CoCl2* + Al* → CoCl* + AlCl* on CoAl(110) (mixed Al/Co termination) was studied in rev-vdW-DF2 (remark: this method puts whole depositions too far uphill; the program warned about an electronic state), where its reaction energy at infinite separation of the adsorbed species equals -1.04 eV.
Within ωB97M(2)//PBE0-D3(BJ), the gas-phase reaction Hdmap → CH3NCH2CH(CH3)OH + CH3 (Hdmap: 1-dimethylamino-2-propanol) (remark: not checked against measurements) is found to have a heat of reaction, ΔH, at 298 K of 332.2 kJ/mol.
an isolated pair of neutral Ba and Pt atoms (lowest electronic state found, relative to the separate atoms) was studied in scalar-relativistic MP2 (remark: not checked against measurements; lacks spin-orbit coupling, which matters here), where its interaction energy at a separation of 2 Å equals -2.856 eV and its interaction energy at a separation of 2.2 Å equals -4.912 eV.
A substitutional O impurity at the N site in h-boron nitride (at the measured lattice, charge 0, spin 1/2, about Cs symmetry, nucleus: N with 3 B at 1.43 to 1.46 Å, 2.91 Å from the atom with the most spin, mean of 2 alike) was studied in DD-PBE0 on HSE06 geometries, where its ¹⁴N isotropic hyperfine coupling constant equals 0.74 MHz, its nitrogen-14 anisotropic hyperfine parameter (A∥ − a)/2 equals 0.13 MHz, its ¹⁴N quadrupole coupling constant e²qQ/h equals 0.35 MHz and its net spin within the atom's Voronoi cell equals 0.003 electrons.